compound  space group  theory  remark  enthalpy of formation [eV atom⁻¹]
K3ZnH5  I4/mcm, no. 140  r2SCAN+D3(BJ)  -  -0.34
LaPtPdAl2  P4/nmm, no. 129  DFT-PBEsol  -  -0.99
Ca2AlGeP  P21/m  DFT-PBEsol  -  -0.78
Ag2Cu7  I4/mmm, no. 139  SOGGA  doubtful: it includes the strain energy of another functional's geometry  0.05
Hf2WCr3  R-3m, no. 166  DFT-PBEsol  -  -0.10
SrCaPd2O6  Amm2  MS2  -  -1.70
Na2CdTiO4  I-4, no. 82  MS-PBEl  doubtful: it includes the strain energy of another functional's geometry  -2.04
Co2GaSn3  Fmm2, no. 42  BEEF-vdW  -  -0.04